According to r2SCAN-D4/SMD//B3LYP-D4 with no outer waters, the formation of [Pd(CH2N5)(CH3N5)(OH)(H2O)] from [Pd(CH3N5)(OH)(H2O)2]⁺ and CH2N5⁻ in aqueous solution with loss of H2O (ligand, in any protonation state: 5-aminotetrazolate) (remark: the same calculation in ωB97M-V/SMD missed its lab check; the method's mean absolute error on like measurements is 10.1 log units) has a decadic logarithm of the complexation constant at 25 °C of 13.4.
At the ωB97M-V/SMD//B3LYP-D4 with no outer waters level, the complexation reaction [Ag(H2O)5]⁺ + Br⁻ → [AgBr(H2O)2] + 3 H2O in water (remark: this method missed its lab check; the method's mean absolute error on like measurements is 9.3 log units; a structure keeps a stray imaginary mode) shows a decadic logarithm of the complexation constant at 25 °C of 12.9 and a standard reaction free energy ΔG° at 25 °C of -73.7 kJ/mol.
At the DLPNO-CCSD(T)/CBS//B3LYP-D4 plus ωB97M-V/SMD solvation with no outer waters level, the formation of [Pd(C2H3O2)2(H2O)2] from [Pd(C2H3O2)(H2O)3]⁺ and C2H3O2⁻ in aqueous solution with loss of H2O (ligand, in any protonation state: acetate) (remark: the same calculation in ωB97M-V/SMD missed its lab check; the method's mean absolute error on like measurements is 9.5 log units) shows a decadic logarithm of the complexation constant at 25 °C of 10.9.
According to ωB97M-V/SMD//B3LYP-D4 with no outer waters, the complex formation step Co(C2H3O2)2(H2O)4 + C2H3O2⁻ ⇄ Co(C2H3O2)3(H2O)3⁻ + H2O in aqueous medium (ligand, in any protonation state: acetate) (remark: this method missed its lab check; the method's mean absolute error on like measurements is 9.3 log units) has a decadic logarithm of the complexation constant at 25 °C of 4.1 and a standard reaction free energy ΔG° at 25 °C of -23.2 kJ/mol.
According to LC-ωPBE-D3(BJ)/SMD//B3LYP-D4 with no outer waters, the ligand exchange reaction [Ir(H2O)6]³⁺ + C6H4N3⁻ → [Ir(C6H5N3)(OH)(H2O)4]²⁺ + H2O in water (ligand, in any protonation state: benzotriazole) (remark: the same calculation in ωB97M-V/SMD missed its lab check; the method's mean absolute error on like measurements is 10.4 log units) has a decadic logarithm of the complexation constant at 25 °C of 26.2.
According to PBE0-D3(BJ)/SMD//B3LYP-D4 with 12 explicit outer waters, the complexation equilibrium [Co(H2O)6]²⁺ + C4H5NO4²⁻ ⇌ [Co(C4H5NO4)(H2O)3] + 3 H2O in water (ligand, in any protonation state: L-aspartate) (remark: the same calculation in ωB97M-V/SMD missed its lab check; the method's mean absolute error on like measurements is 3.3 log units) has a decadic logarithm of the complexation constant at 25 °C of 15.7.
According to PBE0-D3(BJ)/SMD//B3LYP-D4 with no outer waters, the formation of [BaF(H2O)7]⁺ from [Ba(H2O)9]²⁺ and F⁻ in aqueous solution with release of 2 H2O (remark: the same calculation in ωB97M-V/SMD missed its lab check; the method's mean absolute error on like measurements is 10.0 log units) has a decadic logarithm of the complexation constant at 25 °C of 9.1.
At the ωB97M-V/SMD//B3LYP-D4 with 12 explicit outer waters level, the formation of [Cd(H3SiO4)2(H2O)4] from [Cd(H3SiO4)(H2O)5]⁺ and H3SiO4⁻ in aqueous solution with loss of H2O (ligand, in any protonation state: silicate) (remark: this method missed its lab check; the method's mean absolute error on like measurements is 2.5 log units) shows a decadic logarithm of the complexation constant at 25 °C of 3.7 and a standard reaction free energy ΔG° at 25 °C of -21.3 kJ/mol.